Simulation summary

a Si dangling bond with O_3 back-bonding and an added F, near the SiO$_{2}$-on-Si(001) interface of model 2 (2.6 angstroms inside the SiO$_{2}$ (amorphous) from interface 1) was studied in HSE06 (remark: one site in one model; the site was built around H, so may be tight; a lower structure may be missing; not checked against measurements), where its F dissociation energy to an interstitial site 5.4 Å into a-SiO$_{2}$, E$_{F}$ at the silicon midgap (positive if bound) equals 3.91 eV and its energy gained by binding F, relative to interstitial F 5.4 Å into a-SiO$_{2}$, for E$_{F}$ at the Si conduction-band edge equals 3.35 eV.